DFT results

Formula, Space group, Functional, Result
ScIn3S6, "R3, #146", GW (G₀W₀@r2SCAN), theoretical lowest direct bandgap 2.53 eV; VBM quasiparticle weight Z 0.75; QP renormalization factor Z_CBM 0.79; theoretical energy gap including spin-orbit interaction 2.38 eV; theoretical smallest direct gap including spin–orbit coupling (SOC) 2.51 eV
Cs2NpO2Br4, "C2/m, #12", r2SCAN+rVV10 shifted to the HSE06 gap, refractive index at 589 nm at 51° to the c axis 1.79; refractive index at 589 nm in a direction 38° from the a axis 1.93; RI at 589 nm (along b) 1.96
Ta2P3Se8, Pbam, r2SCAN+rVV10, theoretical VBM–CBM gap 0.00 eV
Ag4Au3Zn, C2/m, r2SCAN, E_f -0.06 eV/atom
VFe6Co, "P4/mmm, #123", r2SCAN, vanadium 3d occupation number per atom 3.9; centre of gravity of the occupied V 3d states with respect to the Fermi energy -2.53 eV; iron 3d occupation number per atom 6.8; centre of gravity of the occupied Fe 3d states with respect to the Fermi energy -2.61 eV; cobalt 3d occupation number per atom 7.7; centre of gravity of the occupied Co 3d states with respect to the Fermi energy -2.76 eV
Hf3AuC, Cmcm, r2SCAN, DOS at the Fermi level (SOC included) 0.42 per eV per atom
CaRhGe, P4/nmm, r2SCAN, mean atoms-in-molecules (AIM) basin volume for Ca 14.9 Å^3; mean atoms-in-molecules (AIM) basin volume for Rh 19.3 Å^3; mean atoms-in-molecules (AIM) basin volume for Ge 26.4 Å^3
Sc3Zr3RuTe2, "P-62m, #189", r2SCAN, electric field gradient V_zz at Sc -3.43 ×10²¹ V/m²; electric field gradient asymmetry η at the scandium nucleus 0.60; modulus of the scandium nuclear quadrupole coupling e²Qq/h 18.3 MHz; highest Sc NQR frequency 3.77 MHz; electric field gradient V_zz at Zr -5.81 ×10²¹ V/m²; electric field gradient asymmetry η at the zirconium nucleus 0.38